Rb2NaNF6 (Fm-3m, No. 225) by SevenNet-0 (machine-learned potential) → K_0 44 GPa
Ni4FeGa5 (P4/mmm) by PET-OMat-S (machine-learned potential) → K_0 155 GPa
Nb4Sn4BiSb3 (niobium tin bismuth antimonide) (I4mm, No. 107) by PET-OMat-S (machine-learned potential) → K_0 101 GPa
ordered Ga0.5Al0.5Sb (Cm, No. 8) by MACE-MPA-0 (machine-learned potential) → K_0 43 GPa
intermetallic Ti2FeCu9 (P4/mmm, No. 123), using the Ti2FeNi9 cell parameters by PBEsol → K_0 252 GPa
La2ScInN (lanthanum scandium indium nitride) (P4/mmm, No. 123) by BEEF-vdW → K_0 71 GPa
ordered Ta1.5Nb0.5W (Cmmm, No. 65) by PET-OMat-S (machine-learned potential) → K_0 213 GPa
SrCoNiP2 (strontium cobalt nickel phosphide) (C2, No. 5) by MACE-MPA-0 (machine-learned potential) → K_0 73 GPa
intermetallic VPb2 (P6222, No. 180) by MACE-MPA-0 (machine-learned potential) (remark: not the ground state; doubtful: it relaxed to a cell whose proportions differ from the given one's by over 8%) → K_0 41 GPa
SrPb2Te3 (P-3m1), on the lattice of SrSn2Te3 by rVV10+SOC → K_0 44 GPa
ScTa5 (Cmmm), at 1 GPa by PBEsol → K_0 167 GPa
Ga2AlSb2As (C2221, No. 20) by PET-MAD-S 1.6 (machine-learned potential) → K_0 55 GPa
intermetallic TiW2Mo4Al (R-3m, No. 166), ordered, space group R-3m, 50% unlike pairs by PET-OMat-S (machine-learned potential) → K_0 217 GPa
intermetallic Ni3AgIn2Bi (Cm, No. 8) by MACE-MPA-0 (machine-learned potential) → K_0 78 GPa
NbO2 (niobium oxide) (I41/amd, No. 141) by HISS → K_0 225 GPa [experiment: NbO2 (I41/a): bulk modulus 235 GPa]
intermetallic La2PdCu (P4/mmm, No. 123) by r2SCAN → K_0 64 GPa